[r2SCAN] K₃Y₂PuO₆ (space group C2/m, no. 12): Y–O nearest-neighbor distance = 2.31 Å, Pu–O nearest-neighbor distance = 2.37 Å, K–O nearest-neighbor distance = 2.76 Å
[r2SCAN] La₂VPt₃Ge₄ (space group P-4m2, no. 115): Pt–Ge nearest-neighbor distance = 2.51 Å, V–Ge nearest-neighbor distance = 2.58 Å, La–Ge nearest-neighbor distance = 3.32 Å
[r2SCAN] Rb₂AgHgF₆ (space group Fm-3m, no. 225): Ag–F nearest-neighbor distance = 2.20 Å, Hg–F nearest-neighbor distance = 2.25 Å, Rb–F nearest-neighbor distance = 3.14 Å
[r2SCAN] Ca₂LaAlN (space group P4/mmm, no. 123): Ca–N nearest-neighbor distance = 2.46 Å, La–N nearest-neighbor distance = 2.52 Å, La–Al nearest-neighbor distance = 3.48 Å
[r2SCAN+U] LiVHP₃O₁₀ (space group P2/c, no. 13): H–O nearest-neighbor distance = 1.21 Å, P–O nearest-neighbor distance = 1.50 Å, V–O nearest-neighbor distance = 1.97 Å, Li–O nearest-neighbor distance = 2.08 Å
[r2SCAN] Ho2RuB6 (space group Pbam): first-neighbor distance r(B–B) = 1.72 Å, Ru–B nearest-neighbor distance = 2.33 Å, Ho–B nearest-neighbor distance = 2.59 Å
[r2SCAN] La₂MnIr₃ (space group R-3m, no. 166): Mn–Ir nearest-neighbor distance = 2.63 Å, La–Ir nearest-neighbor distance = 3.04 Å
[r2SCAN+rVV10] C₁₁H₁₁CuNO₇ (space group P-1, no. 2): H–O nearest-neighbor distance = 0.98 Å, H–C nearest-neighbor distance = 1.08 Å, C–O nearest-neighbor distance = 1.24 Å, N–C nearest-neighbor distance = 1.33 Å, first-neighbor distance r(C–C) = 1.37 Å, Cu–O nearest-neighbor distance = 1.91 Å
[r2SCAN+rVV10] C4H10Cl2GaN (space group P21/c): N–H nearest-neighbor distance = 1.03 Å, H–C nearest-neighbor distance = 1.09 Å, N–C nearest-neighbor distance = 1.51 Å, N–Ga nearest-neighbor distance = 1.98 Å, Ga–Cl nearest-neighbor distance = 2.15 Å
[r2SCAN] BaSc₂F₈ (space group C2, no. 5): Sc–F nearest-neighbor distance = 1.95 Å, Ba–F nearest-neighbor distance = 2.66 Å
[r2SCAN] ZrPd12Bi3 (space group P4/mmm): first-neighbor distance r(Pd–Pd) = 2.80 Å, Zr–Pd nearest-neighbor distance = 2.80 Å, Pd–Bi nearest-neighbor distance = 2.88 Å
[r2SCAN] Sc₂RhPt (space group P4/mmm, no. 123): Sc–Rh nearest-neighbor distance = 2.80 Å, Sc–Pt nearest-neighbor distance = 2.83 Å
[r2SCAN+rVV10] C₁₁H₁₅BINO₄ (space group P2₁, no. 4): C–I nearest-neighbor distance = 2.10 Å
[r2SCAN] Mg₂Ir₂AgZn₅ (space group P4/mbm, no. 127): Ir–Zn nearest-neighbor distance = 2.55 Å, Mg–Ir nearest-neighbor distance = 2.61 Å, Ag–Zn nearest-neighbor distance = 2.78 Å
[r2SCAN] Zr₁₀GaSb₆ (space group P-31m, no. 162): Zr–Ga nearest-neighbor distance = 2.70 Å, Zr–Sb nearest-neighbor distance = 2.92 Å, first-neighbor distance r(Zr–Zr) = 2.93 Å
[r2SCAN] Nb₃Mo₃Al₂ (space group R32, no. 155): Nb–Mo nearest-neighbor distance = 2.53 Å, Mo–Al nearest-neighbor distance = 2.81 Å